{"compound": "Al2BeLa4SiO12", "space_group": "I4/mmm", "method": "HSE06 hybrid DFT", "net magnetic moment μ [μB/atom]": 0.00}
{"compound": "Mo5P3", "space_group": "Pmmn", "method": "r2SCAN+rVV10", "net magnetic moment μ [μB/atom]": 0.00}
{"compound": "Mg2W3Si4", "space_group": "P21/c", "method": "r2SCAN meta-GGA", "net magnetic moment μ [μB/atom]": 0.00}
{"compound": "SnGaV2", "space_group": "Cmmm", "method": "r2SCAN meta-GGA", "net magnetic moment μ [μB/atom]": 0.00}
{"compound": "RbLuN4O12", "space_group": "P-42_1c", "method": "HSE06 hybrid DFT", "net magnetic moment μ [μB/atom]": 0.00}
{"compound": "Sc3B4C", "space_group": "C2/m", "method": "r2SCAN meta-GGA", "remark": "the magnetic order is undecided", "net magnetic moment μ [μB/atom]": 0.01}
{"compound": "ZrInSbO6", "space_group": "Pnc2", "method": "r2SCAN+rVV10", "net magnetic moment μ [μB/atom]": 0.00}
{"compound": "Co3TaB2", "space_group": "R-3m", "method": "r2SCAN meta-GGA", "net magnetic moment μ [μB/atom]": 0.00}
{"compound": "CoPr3O6", "space_group": "Cmc2_1", "method": "r2SCAN+U", "remark": "4f moments left out", "net magnetic moment μ [μB/atom]": 0.40}
{"compound": "Ti6MnGe", "space_group": "Cmc21", "method": "r2SCAN meta-GGA", "net magnetic moment μ [μB/atom]": 0.00}
{"compound": "LiBiO3 (lithium bismuthate)", "space_group": "R-3", "method": "r2SCAN meta-GGA", "net magnetic moment μ [μB/atom]": 0.00}
{"compound": "SrLiP", "space_group": "P-6m2", "method": "r2SCAN meta-GGA", "net magnetic moment μ [μB/atom]": 0.00}
{"compound": "Hg3As4O12Cl2", "space_group": "P-1", "method": "r2SCAN+rVV10", "net magnetic moment μ [μB/atom]": 0.00}
{"compound": "V8Ti", "space_group": "I4/mmm", "method": "r2SCAN meta-GGA", "net magnetic moment μ [μB/atom]": 0.00}
{"compound": "IrSnO4", "space_group": "Pmma", "method": "r2SCAN+rVV10", "remark": "the magnetic order is undecided", "net magnetic moment μ [μB/atom]": 0.01}
{"compound": "ReK2Cl2F4", "space_group": "P4_2/mnm", "method": "r2SCAN meta-GGA", "remark": "the magnetic order is undecided", "net magnetic moment μ [μB/atom]": 0.00}
{"compound": "GaHgTeSeBr", "space_group": "Cm", "method": "r2SCAN+rVV10", "net magnetic moment μ [μB/atom]": 0.00}
{"compound": "Sn2Si", "space_group": "P2_1/c", "method": "r2SCAN meta-GGA", "net magnetic moment μ [μB/atom]": 0.00}
{"compound": "Cs5GeO3(NH)(NH2)", "space_group": "C2/m", "method": "r2SCAN meta-GGA", "net magnetic moment μ [μB/atom]": 0.00}
{"compound": "W5Nb3Mg2", "space_group": "P2_1/m", "method": "r2SCAN meta-GGA", "net magnetic moment μ [μB/atom]": 0.00}
{"compound": "CuGa2VN4", "space_group": "Pmn21", "method": "r2SCAN meta-GGA", "net magnetic moment μ [μB/atom]": 0.00}
{"compound": "TlRb3I4", "space_group": "R-3m", "method": "r2SCAN+rVV10", "net magnetic moment μ [μB/atom]": 0.00}
{"compound": "GeMo2N4", "space_group": "Fdd2", "method": "r2SCAN meta-GGA", "net magnetic moment μ [μB/atom]": 0.00}
{"compound": "V3MgLi6O3H6F23", "space_group": "R3", "method": "HSE06 hybrid DFT", "net magnetic moment μ [μB/atom]": 0.00}
{"compound": "Sn2Ru3Mn3", "space_group": "P-6m2", "method": "r2SCAN meta-GGA", "net magnetic moment μ [μB/atom]": 0.00}
{"compound": "Bi3Ag3NiSc", "space_group": "Amm2", "method": "r2SCAN+rVV10", "net magnetic moment μ [μB/atom]": 0.00}
{"compound": "WMn2CuO6", "space_group": "P1", "method": "r2SCAN+U", "remark": "the magnetic order is undecided", "net magnetic moment μ [μB/atom]": 0.00}
{"compound": "InScS2", "space_group": "P6_3/mmc", "method": "r2SCAN meta-GGA", "net magnetic moment μ [μB/atom]": 0.00}
{"compound": "CrRhS3", "space_group": "P21/m", "method": "r2SCAN+rVV10", "net magnetic moment μ [μB/atom]": 0.00}
{"compound": "TiPtF7", "space_group": "Ccce", "method": "r2SCAN+rVV10", "net magnetic moment μ [μB/atom]": 0.00}
{"compound": "YB3O6 (yttrium metaborate)", "space_group": "C2/c", "method": "r2SCAN+rVV10", "net magnetic moment μ [μB/atom]": 0.00}
{"compound": "GaZn3N3", "space_group": "Pmn2_1", "method": "r2SCAN meta-GGA", "net magnetic moment μ [μB/atom]": 0.00}